Within optB88-vdW//rev-vdW-DF2, the reaction Mo(CH2CHCH2)Cp(CO)2* → Mo(CH2CCH2)Cp(CO)2* + H* on Mo(321) precovered with 6.6 CO per nm² (1.67 nm² cell) (remark: the same calculation in rev-vdW-DF2 missed its lab check on clean surfaces' barriers; the barrier may be far too high, as the path may not begin at the reactant's lowest pose; the clean surface was searched harder than the layer) is found to have a change in apparent activation energy relative to the clean surface, both measured from the gas phase of 1.78 eV.
the reaction N2H4* → 2 NH2* on Rh(111) precovered with 1.9 (MeCp) per nm² (1.57 nm² cell) was studied in optB88-vdW//rev-vdW-DF2 (remark: the same calculation in rev-vdW-DF2 missed its lab check on clean surfaces' barriers; the clean surface's cell may differ in width), where its change in apparent activation energy relative to the clean surface, both measured from the gas phase equals 0.38 eV.
Within optB88-vdW//rev-vdW-DF2, the HCOOH* → CHOH* + O* step on the (10-15) facet of Ru precovered with 0.6 p-cymene per nm² (1.69 nm² cell, cymene: p-cymene) (remark: the same calculation in rev-vdW-DF2 missed its lab check on clean surfaces' barriers; the barrier may be far too high, as the path may not begin at the reactant's lowest pose; the search may have missed a lower arrangement of the layer; the clean surface was searched harder than the layer; the clean surface's value is doubtful; the clean surface's cell may differ in width) is found to have a change in apparent activation energy relative to the clean surface, both measured from the gas phase of 0.05 eV.
the reaction Ir(cod)(Cp)* → Ir(Cp)* + cod* on Ir(111) precovered with 5.6 CO per nm² (1.61 nm² cell, cod: 1,5-cyclooctadiene) was studied in optB88-vdW//rev-vdW-DF2 (remark: the same calculation in rev-vdW-DF2 missed its lab check on clean surfaces' barriers; the barrier may be too high, as the path starts above the reactants' lowest state; DFT didn't follow the whole path; the clean surface's value is doubtful), where its change in apparent activation energy relative to the clean surface, both measured from the gas phase equals 0.26 eV.
Within r²SCAN+rVV10//rev-vdW-DF2, the reaction MoH2Cp2* → MoH2(cyclo[CCHCHCHCH])(Cp)* + H* on Si-terminated tetragonal MoSi2(112) precovered with 19.4 Mo per nm² (1.65 nm² surface supercell) (remark: the same calculation in rev-vdW-DF2 missed its lab check on clean surfaces' barriers; the clean surface's value is doubtful; it binds differently on the clean surface) is found to have a change in apparent activation energy relative to the clean surface, both measured from the gas phase of -4.31 eV.
Within rev-vdW-DF2, HCl* → Cl* + H* on Si-terminated Mo3Si(110) with 8.9 C/nm² precoverage (1.35 nm² surface supercell) (remark: this method missed its lab check on clean surfaces' barriers; the surface itself rearranges; may include a further rebuilding of the surface; the clean surface's value is doubtful) is found to have a change in apparent activation energy relative to the clean surface, both measured from the gas phase of 0.13 eV.
the reaction CoCp(CO)2* → Co(cyclo[CCHCHCHCH])(CO)2* + H* on Co/Si-terminated CoSi(100) precovered with 6.4 Cl per nm² (1.56 nm² surface supercell) was studied in RPBE//rev-vdW-DF2, where its change in apparent activation energy relative to the clean surface, both measured from the gas phase equals 2.41 eV.
Within optB88-vdW//rev-vdW-DF2, the reaction Si2Cl6* → SiCl2SiCl3* + Cl* on Si-terminated PtSi(011) (axes b < a < c) precovered with 5.7 Cl per nm² (1.58 nm² surface supercell) (remark: the same calculation in rev-vdW-DF2 missed its lab check on clean surfaces' barriers; the surface itself rearranges; DFT didn't follow the whole path; it binds differently on the clean surface) is found to have a change in apparent activation energy relative to the clean surface, both measured from the gas phase of 1.82 eV.